β-Si$_{3}$N$_{4}$(0001) surface with 6.0 NH$_{2}$ and 6.0 NH groups per nm², etch step (*N)2(*NH)Si(CF3) + H2O(g) → (*N)2Si(CF3)(OH) + *NH2 (H2O breaking the Si-N back bond (to *NH)), surface unit cell of 1.50 nm² by r2SCAN+rVV10 -> difference in zero-point energy between the transition state and the adsorbed state (TS minus adsorbed) -0.01 eV, ΔZPE of the transition state relative to the separated reactants 0.09 eV, zero-point correction to the adsorption energy before reaction 0.1 eV, ZPE correction to the reaction energy (separated reactants → product) 0.10 eV
the reaction ScHCp2* → ScCp2* + H* on Al/Sc-terminated Al3Sc(111) by optB88-vdW//rev-vdW-DF2 (remark: this method puts whole depositions too far uphill) -> ΔE of reaction with adsorbates at infinite separation -0.03 eV
dissociation of Mo(HF)NF* into MoNF* and HF* on Mo/N-terminated β-Mo$_{2}$N(001) by r2SCAN+rVV10//rev-vdW-DF2 (remark: this method puts whole depositions too far uphill) -> ΔE of reaction with adsorbates at infinite separation -0.22 eV
third transition state in the aqueous cleavage of the Si-O bond of SiF3-OAs(OH)2 (a cluster model of arsenic-doped oxide) by F⁻, 3 further explicit waters, etchant at 1 mol/L, associative path; at this point: 3 H transfers by ωB97M-V/SMD//B3LYP-D4 -> Wiberg bond index of the Si–O bond to the leaving group 0.51, q$_{IAO}$(central Si) 1.93 e, intrinsic atomic orbital (IAO) charge of the departing oxygen -0.91 e
gas-phase dissociative ionization e⁻ + SbMe → Sb⁺ + CH3 + 2 e⁻ by r2SCAN-D4//ωB97X-D3(BJ) (remark: not checked against measurements; an atom's spin-orbit lowering may be too small) -> 0 K thermochemical limit for the reaction 10.86 eV
AlAs (aluminum arsenide), arsenic-site sulfur, charge state +1, free-carrier scattering neglected, defect concentration 1 × 10²⁰ cm⁻³, T = 300 K, RTA by PBEsol (partly with r2SCAN force constants) + T-matrix and Boltzmann transport (remark: the same calculation in r2SCAN missed its lab check on dopants that give free carriers; the defect's scattering is probably a little low) -> upper cutoff frequency for 50% of the cumulative phonon thermal conductivity 1.6 THz, mean free path below which phonons carry 50% of the heat 470 nm
bare Ir(111), C atom (in C2H6N; bonded to 3 H and N; one of 2 alike) of reacted Sn(NMe2)4 (split into C6H18N3Sn (on Ir) and C2H6N (on Ir)), coverage 0.98 per nm² by PBEsol ΔSCF on r2SCAN+rVV10 geometries (remark: not checked against measurements; other products may be lower) -> vacuum-referenced C 1s binding-energy shift (using the adsorbate-free surface work function) relative to C bonded to 3 H and N in gaseous Sn(NMe2)4 -0.32 eV
gaseous RuOF3, name: trifluorooxoruthenium by ωB97M-V without VV10//ωB97X-D3(BJ) (remark: not checked against measurements) -> α$_{iso}$ (static, electronic) 6.15 Å3
gaseous Nb(NtBu)F2, name: (tert-butylimido)difluoroniobium by ωB97M-V without VV10//ωB97X-D3(BJ) (remark: not checked against measurements) -> α$_{iso}$ (static, electronic) 15.2 Å3
amorphous SiO2 with 4.1 OH per nm², B atom (in BF2; bonded to 2 F, and to O of the surface) of reacted BF3 (split into BF2 (on O) and F (on Si)), coverage 0.69 per nm² by r2SCAN+rVV10 (remark: one small patch, and a learned potential made the glass; the surface is metastable, as it has a lower form; other products may be lower) -> minimum B–F bond length 1.32 Å, maximum bond distance r$_{max}$(B–F) 1.33 Å, boron–oxygen bond distance to the surface 1.35 Å, Δz above the uppermost heavy atom of the adsorbate-free surface -0.9 Å
P atom inserted into amorphous WN, relaxed from the largest voids, site-averaged by RPBE on r2SCAN geometries (remark: the same calculation in r2SCAN missed its lab check; a learned potential made the glass; the glass settled further at some sites; some hops don't start from their lowest state; other atoms move most in some hops; single hops understate the barrier to diffusion) -> lowest single-hop migration barrier 1.37 eV, insertion energy at the transition state of the easiest hop, with respect to bulk P 2.21 eV
bixbyite In2O3 (Ia-3), Ni on In's site, charge 0, spin 1/2, on the In site with 6 O at a mean 2.18 Å, about Ci symmetry, nucleus: Ni with 6 O at 1.96 to 2.18 Å, part of the defect and with the most spin by HSE (remark: not checked against measurements) -> eQV_zz/h for ⁶¹Ni -33.9 MHz, electric field gradient asymmetry parameter 0.03
gas-phase reaction TaF5(CO) → TaF5 + CO by ωB97M-V//PBE0-D3(BJ) (remark: not checked against measurements) -> bond dissociation enthalpy at 298 K 35.2 kJ/mol, ΔG$_{rxn}$ at 298 K and 1 bar -6 kJ/mol, ΔG$_{rxn}$ at 500 K and 1 bar -35 kJ/mol, ΔG$_{rxn}$ at 700 K and 1 bar -63 kJ/mol
GeSi3 (P-4m2), Au on Si's site, an ordered alloy, on the 2g site with 2 Si + 2 Ge neighbours at a mean 2.38 Å, with the pure elements as reservoirs by r2SCAN with HSE06 band edges (remark: not checked against measurements) -> defect formation energy E^f for a mid-gap Fermi level 1.73 eV, favored charge state for the Fermi level at the gap center 0.00 e
zinc-blende BP (F-43m), interstitial C by DD-RSH-CAM -> C–B nearest-neighbour bond length for charge +1 1.44 Å, C–B nearest-neighbour bond length for charge 0 1.44 Å, C–B nearest-neighbour bond length for charge -1 1.53 Å
alpha-As$_{2}$Se$_{3}$, selenium-site silicon, Wyckoff position 4e, coordinated by 2 As at 2.43 Å on average by r2SCAN+rVV10 with HSE06 band edges -> highest stable defect charge state 2 e, lowest charge state that is stable -2 e